1. Cd replacing Al at the 180° (10-10) DW in wurtzite-phase AlN, the zigzag inversion boundary IDB*, charge -1, one defect per 93 Å² of wall, wall moving held flat: r2SCAN on r2SCAN+rVV10 geometries (remark: not checked against measurements; uncorrected for its images' field, which can attract the wall) Ea for the wall step through the defect, easier direction 3.306 eV, barrier to the wall stepping through the defect in the less favorable direction 3.590 eV, ΔE_barrier for the DW to pass the defect, overall, easier direction 3.581 eV, maximum cumulative energy rise as the domain wall passes the defect, harder direction 3.632 eV
2. substitutional Er atom occupying the Li site at the (11-20) wall between 180° domains in R3c LiNbO3, the Y wall, charge +2, defect at (0.25, 0.25, 0.25) of the non-polar parent's rhombohedral cell, one defect per 82 Å² of wall: PBEsol on r2SCAN+rVV10 geometries (remark: not checked against measurements; uncorrected for its images' field, which can attract the wall) Ea for the wall step through the defect, easier direction 0.102 eV, barrier to the wall stepping through the defect in the less favorable direction 0.114 eV, ΔE_barrier for the DW to pass the defect, overall, easier direction 0.193 eV, maximum cumulative energy rise as the domain wall passes the defect, harder direction 0.200 eV
3. W impurity replacing Hf at the 180° DW on (010) in the polar o-phase (Pca2_1) of Hf0.5Zr0.5O2, with the tetragonal pattern kept and the polar layers in register, cations ordered in planes that alternate along c, charge +2, defect at (0, 0, 0) of the non-polar parent's cell, one defect per 53 Å² of wall, wall moving with oxygen staying in its cation tetrahedron: HSE06 on r2SCAN+rVV10 geometries (remark: not checked against measurements; the wall slides freely from some places; uncorrected for its images' field, which can attract the wall) Ea for the wall step through the defect, easier direction 0.342 eV, barrier to the wall stepping through the defect in the less favorable direction 0.704 eV, ΔE_barrier for the DW to pass the defect, overall, easier direction 0.826 eV, maximum cumulative energy rise as the domain wall passes the defect, harder direction 0.826 eV
4. dopant–vacancy pair (Mg on Ti, vacancy on O) at the 180° domain wall parallel to (100) in tetragonal PbTiO3, with a and b clamped to SrTiO3, charge 0, defect at (0.5, 0.5, 0.5) and (0.5, 0, 0.5) of the non-polar parent's cell, one defect per 65 Å² of wall, wall moving held flat: PBEsol on r2SCAN+rVV10 geometries (remark: not checked against measurements) Ea for the wall step through the defect, easier direction 0.123 eV, barrier to the wall stepping through the defect in the less favorable direction 0.124 eV, ΔE_barrier for the DW to pass the defect, overall, easier direction 0.755 eV, maximum cumulative energy rise as the domain wall passes the defect, harder direction 0.756 eV, barrier to domain-wall motion in the defect-free reference, same wall area 0.317 eV
5. Nb replacing Ga at the 180° (10-10) DW in wurtzite-phase GaN, the zigzag inversion boundary IDB*, charge +2, one defect per 99 Å² of wall, wall moving held flat: HSE06 on r2SCAN+rVV10 geometries (remark: not checked against measurements; uncorrected for its images' field, which can attract the wall) Ea for the wall step through the defect, easier direction 2.710 eV, barrier to the wall stepping through the defect in the less favorable direction 2.911 eV, ΔE_barrier for the DW to pass the defect, overall, easier direction 3.627 eV, maximum cumulative energy rise as the domain wall passes the defect, harder direction 3.696 eV
6. Si replacing Al at the 180° (10-10) DW in wurtzite-phase AlN, the zigzag inversion boundary IDB*, at +2% biaxial strain across the polar axis, charge +1, one defect per 93 Å² of wall, wall moving held flat: LDA on r2SCAN+rVV10 geometries (remark: not checked against measurements; uncorrected for its images' field, which can attract the wall) Ea for the wall step through the defect, easier direction 2.819 eV, barrier to the wall stepping through the defect in the less favorable direction 2.966 eV, ΔE_barrier for the DW to pass the defect, overall, easier direction 2.890 eV, maximum cumulative energy rise as the domain wall passes the defect, harder direction 2.966 eV
7. Yb replacing Al at the 180° (21-30) DW in wurtzite-phase AlN, an IDB* with a kink every 2½ cells, whose step moves those kinks, charge 0, one defect per 82 Å² of wall: HSE06 on r2SCAN+rVV10 geometries (remark: not checked against measurements) Ea for the wall step through the defect, easier direction 0.807 eV, barrier to the wall stepping through the defect in the less favorable direction 0.834 eV, ΔE_barrier for the DW to pass the defect, overall, easier direction 1.143 eV, maximum cumulative energy rise as the domain wall passes the defect, harder direction 1.160 eV, barrier to domain-wall motion in the defect-free reference, same wall area 1.011 eV
8. Er in place of Hf at the 180° domain wall on (010) in polar orthorhombic (Pca21) Hf0.5Zr0.5O2, with the tetragonal pattern reversed and the polar layers in register, which is locally Pbca, cations ordered in planes that alternate along c, charge -1, defect at (0, 0, 0) of the non-polar parent's cell, one defect per 53 Å² of wall, wall moving with oxygen crossing the cation plane: LDA on r2SCAN+rVV10 geometries (remark: not checked against measurements; uncorrected for its images' field, which can attract the wall) Ea for the wall step through the defect, easier direction 0.822 eV, barrier to the wall stepping through the defect in the less favorable direction 0.863 eV, ΔE_barrier for the DW to pass the defect, overall, easier direction 0.827 eV, maximum cumulative energy rise as the domain wall passes the defect, harder direction 0.863 eV
9. La impurity replacing Zr at the 180° DW on (010) in the polar o-phase (Pca2_1) of ZrO2, with the tetragonal pattern reversed and the polar layers in register, which is locally Pbca, charge -1, defect at (0, 0, 0) of the non-polar parent's cell, one defect per 54 Å² of wall, wall moving with oxygen crossing the cation plane: LDA on r2SCAN+rVV10 geometries (remark: not checked against measurements; uncorrected for its images' field, which can attract the wall) Ea for the wall step through the defect, easier direction 0.649 eV, barrier to the wall stepping through the defect in the less favorable direction 0.732 eV, ΔE_barrier for the DW to pass the defect, overall, easier direction 0.786 eV, maximum cumulative energy rise as the domain wall passes the defect, harder direction 0.857 eV
10. As replacing N at the 180° (11-20) DW in wurtzite-phase AlN, the armchair inversion boundary, charge 0, one defect per 107 Å² of wall, wall moving held flat: HSE06 on r2SCAN+rVV10 geometries (remark: not checked against measurements) Ea for the wall step through the defect, easier direction 1.781 eV, barrier to the wall stepping through the defect in the less favorable direction 1.781 eV, ΔE_barrier for the DW to pass the defect, overall, easier direction 2.225 eV, maximum cumulative energy rise as the domain wall passes the defect, harder direction 2.225 eV, barrier to domain-wall motion in the defect-free reference, same wall area 2.017 eV
11. substitutional Mo atom occupying the Nb site at the (11-20) wall between 180° domains in R3c LiNbO3, the Y wall, charge +1, defect at (0, 0, 0) of the non-polar parent's rhombohedral cell, one defect per 82 Å² of wall: r2SCAN+rVV10 (remark: not checked against measurements; uncorrected for its images' field, which can attract the wall) Ea for the wall step through the defect, easier direction 0.256 eV, barrier to the wall stepping through the defect in the less favorable direction 0.257 eV, ΔE_barrier for the DW to pass the defect, overall, easier direction 0.282 eV, maximum cumulative energy rise as the domain wall passes the defect, harder direction 0.282 eV
12. niobium substituting for titanium at the 180-degree domain wall on (100) in tetragonal BaTiO3, with a and b clamped to SrTiO3, charge +1, defect at (0.5, 0.5, 0.5) of the non-polar parent's cell, one defect per 65 Å² of wall, wall moving held flat: HSE06 on r2SCAN+rVV10 geometries (remark: not checked against measurements; uncorrected for its images' field, which can attract the wall; may not be converged with the cell's length) Ea for the wall step through the defect, easier direction 0.313 eV, barrier to the wall stepping through the defect in the less favorable direction 0.314 eV, ΔE_barrier for the DW to pass the defect, overall, easier direction 0.414 eV, maximum cumulative energy rise as the domain wall passes the defect, harder direction 0.415 eV
13. polar orthorhombic Pca2₁ HfO2 with Y on an Hf site paired with a vacant O site at the 180° domain wall on (010), with the tetragonal pattern reversed and the polar layers in register, which is locally Pbca, charge +1, defect at (0, 0, 0) and (0.25, -0.25, 0.25) of the non-polar parent's cell, 3-fold O site, one defect per 53 Å² of wall, wall moving with oxygen staying in its cation tetrahedron: PBEsol on r2SCAN+rVV10 geometries (remark: not checked against measurements; a lower path may be missing; uncorrected for its images' field, which can attract the wall) Ea for the wall step through the defect, easier direction 0.482 eV, barrier to the wall stepping through the defect in the less favorable direction 0.483 eV, ΔE_barrier for the DW to pass the defect, overall, easier direction 1.989 eV, maximum cumulative energy rise as the domain wall passes the defect, harder direction 2.178 eV
14. Y impurity replacing Hf at the 180° DW on (110) in the polar o-phase (Pca2_1) of Hf0.5Zr0.5O2, with the tetragonal pattern reversed and the polar layers in register, cations ordered in planes that alternate along c, charge -1, defect at (0.5, 0.5, 0) of the non-polar parent's cell, one defect per 74 Å² of wall, wall moving with oxygen crossing the cation plane: r2SCAN+rVV10 (remark: not checked against measurements; depends on the cell's width; uncorrected for its images' field, which can attract the wall) Ea for the wall step through the defect, easier direction 0.183 eV, barrier to the wall stepping through the defect in the less favorable direction 0.355 eV, ΔE_barrier for the DW to pass the defect, overall, easier direction 0.377 eV, maximum cumulative energy rise as the domain wall passes the defect, harder direction 0.384 eV
15. wurtzite AlN with Sc on an Al site and O on an N site, paired, at the 180° domain wall on (10-10), the zigzag inversion boundary IDB*, charge +1, defect at (0.333, 0.667, 0) and (0.333, 0.667, -0.5) of the non-polar parent's cell, one defect per 93 Å² of wall, wall moving held flat: r2SCAN+rVV10 (remark: not checked against measurements; uncorrected for its images' field, which can attract the wall) Ea for the wall step through the defect, easier direction 3.248 eV, barrier to the wall stepping through the defect in the less favorable direction 3.434 eV, ΔE_barrier for the DW to pass the defect, overall, easier direction 3.434 eV, maximum cumulative energy rise as the domain wall passes the defect, harder direction 3.451 eV
16. O vacancy at the 180° domain wall on (010) in polar orthorhombic (Pca2₁) ZrO2, with the tetragonal pattern reversed and the polar layers in register, which is locally Pbca, charge 0, defect at (0.25, 0.25, 0.25) of the non-polar parent's cell, 4-fold O site, one defect per 54 Å² of wall, wall moving with oxygen crossing the cation plane: r2SCAN+rVV10 (remark: not checked against measurements) Ea for the wall step through the defect, easier direction 0.685 eV, barrier to the wall stepping through the defect in the less favorable direction 0.700 eV, ΔE_barrier for the DW to pass the defect, overall, easier direction 0.685 eV, maximum cumulative energy rise as the domain wall passes the defect, harder direction 0.700 eV, barrier to domain-wall motion in the defect-free reference, same wall area 0.656 eV
17. La impurity replacing Hf at the 180° DW on (010) in the polar o-phase (Pca2_1) of Hf0.5Zr0.5O2, with the tetragonal pattern reversed and the polar layers in register, which is locally Pbca, cations ordered in planes that alternate along c, charge -1, defect at (0, 0, 0) of the non-polar parent's cell, one defect per 53 Å² of wall, wall moving with oxygen crossing the cation plane: r2SCAN on r2SCAN+rVV10 geometries (remark: not checked against measurements; uncorrected for its images' field, which can attract the wall) Ea for the wall step through the defect, easier direction 0.808 eV, barrier to the wall stepping through the defect in the less favorable direction 0.890 eV, ΔE_barrier for the DW to pass the defect, overall, easier direction 0.878 eV, maximum cumulative energy rise as the domain wall passes the defect, harder direction 0.958 eV
18. Fe in place of Al at the 180° domain wall on (21-30) in wurtzite AlN, an IDB* with a kink every 2½ cells, whose step moves those kinks, charge 0, one defect per 82 Å² of wall: PBEsol on r2SCAN+rVV10 geometries (remark: not checked against measurements) Ea for the wall step through the defect, easier direction 0.848 eV, barrier to the wall stepping through the defect in the less favorable direction 0.851 eV, ΔE_barrier for the DW to pass the defect, overall, easier direction 1.005 eV, maximum cumulative energy rise as the domain wall passes the defect, harder direction 1.031 eV, barrier to domain-wall motion in the defect-free reference, same wall area 0.940 eV
19. a vacancy of Pb at the 180° domain wall on (110) in tetragonal PbTiO3, with a and b clamped to SrTiO3, charge -2, defect at (0, 0, 0) of the non-polar parent's cell, one defect per 91 Å² of wall: r2SCAN+rVV10 (remark: not checked against measurements; uncorrected for its images' field, which can attract the wall) Ea for the wall step through the defect, easier direction 0.260 eV, barrier to the wall stepping through the defect in the less favorable direction 0.261 eV, ΔE_barrier for the DW to pass the defect, overall, easier direction 0.448 eV, maximum cumulative energy rise as the domain wall passes the defect, harder direction 0.448 eV
20. nitrogen substituting for oxygen at the 180-degree domain wall on (100) in tetragonal PbTiO3, with a and b clamped to SrTiO3, charge -1, defect at (0.5, 0, 0.5) of the non-polar parent's cell, one defect per 65 Å² of wall, wall moving held flat: LDA on r2SCAN+rVV10 geometries (remark: not checked against measurements; uncorrected for its images' field, which can attract the wall; may not be converged with the cell's length) Ea for the wall step through the defect, easier direction 0.378 eV, barrier to the wall stepping through the defect in the less favorable direction 0.379 eV, ΔE_barrier for the DW to pass the defect, overall, easier direction 0.406 eV, maximum cumulative energy rise as the domain wall passes the defect, harder direction 0.408 eV
21. a vacancy of Al paired with O in place of N at the 180° domain wall on (11-20) in wurtzite AlN, the armchair inversion boundary, charge -2, defect at (0.333, 0.667, 0) and (0.333, 0.667, -0.5) of the non-polar parent's cell, one defect per 107 Å² of wall, wall moving held flat: PBEsol on r2SCAN+rVV10 geometries (remark: not checked against measurements; the defect partly reverses its neighbours; uncorrected for its images' field, which can attract the wall) Ea for the wall step through the defect, easier direction 0.821 eV, barrier to the wall stepping through the defect in the less favorable direction 1.155 eV, ΔE_barrier for the DW to pass the defect, overall, easier direction 2.143 eV, maximum cumulative energy rise as the domain wall passes the defect, harder direction 2.981 eV
22. N in place of O at the 180° domain wall on (010) in polar orthorhombic (Pca21) Hf0.5Zr0.5O2, with the tetragonal pattern kept and the polar layers in register, cations ordered in planes that alternate along c, charge -1, defect at (0.25, 0.25, 0.25) of the non-polar parent's cell, 4-fold O site, one defect per 53 Å² of wall, wall moving with oxygen staying in its cation tetrahedron: HSE06 on r2SCAN+rVV10 geometries (remark: not checked against measurements; uncorrected for its images' field, which can attract the wall) Ea for the wall step through the defect, easier direction 0.102 eV, barrier to the wall stepping through the defect in the less favorable direction 0.333 eV, ΔE_barrier for the DW to pass the defect, overall, easier direction 0.360 eV, maximum cumulative energy rise as the domain wall passes the defect, harder direction 0.374 eV
23. substitutional Zr atom occupying the Nb site at the (11-20) wall between 180° domains in R3c LiNbO3, the Y wall, charge -1, defect at (0.5, 0.5, 0.5) of the non-polar parent's rhombohedral cell, one defect per 82 Å² of wall: LDA on r2SCAN+rVV10 geometries (remark: not checked against measurements; uncorrected for its images' field, which can attract the wall) Ea for the wall step through the defect, easier direction 0.128 eV, barrier to the wall stepping through the defect in the less favorable direction 0.130 eV, ΔE_barrier for the DW to pass the defect, overall, easier direction 0.220 eV, maximum cumulative energy rise as the domain wall passes the defect, harder direction 0.224 eV
24. positively charged hydrogen interstitial bound to O at the 180° domain wall on the (11-20) plane of wurtzite ZnO, the armchair inversion boundary, charge +1, one defect per 116 Å² of wall, wall moving held flat: LDA on r2SCAN+rVV10 geometries (remark: not checked against measurements; the defect partly reverses its neighbours; uncorrected for its images' field, which can attract the wall) Ea for the wall step through the defect, easier direction 0.907 eV, barrier to the wall stepping through the defect in the less favorable direction 0.907 eV, ΔE_barrier for the DW to pass the defect, overall, easier direction 1.419 eV, maximum cumulative energy rise as the domain wall passes the defect, harder direction 1.421 eV